Simulation summary

## ordered In₀.₅Ga₀.₅Se (space group P-6m2)
PBE+D3(BJ) results
density: 5.290 g/cm3
nearest-neighbor distance averaged over all atoms: 2.557 angstrom
a-axis lattice constant: 3.894 angstrom
c: 16.37 angstrom
average nearest-neighbor distance at the 3-coordinate Se site: 2.572 angstrom